Calculated properties

Within DFT-r2SCAN, Sr4TeS3 [Pm-3m, No. 221] is found to have an enthalpy of formation of -2.27 eV/atom.
Mg2Sc3AlO8 [R-3m, No. 166] was studied in DFT-PBEsol, where its enthalpy of formation equals -3.27 eV/atom.
LaInSe3 [P21/m, No. 11] was studied in DFT-r2SCAN, where its enthalpy of formation equals -1.45 eV/atom.
MnFe2Al [Fm-3m, No. 225] was studied in MS-B86bl (remark: not the ground state), where its enthalpy of formation equals -0.20 eV/atom.
HfZr2WN4 [Pmm2, No. 25] was studied in r2SCAN+rVV10 (remark: doubtful: it includes the strain energy of another functional's geometry), where its enthalpy of formation equals -1.55 eV/atom.
Ga2Al4N3As3 [P3m1, No. 156] was studied in vdW-DF2, where its enthalpy of formation equals -0.45 eV/atom.
MoCu2Al [P2/m, No. 10] was studied in DFT-HSE06 (remark: doubtful: it includes the strain energy of another functional's geometry), where its enthalpy of formation equals 0.09 eV/atom.
MgLaPd2Ga [I-4m2, No. 119] was studied in DFT-HSE06, where its enthalpy of formation equals -0.85 eV/atom.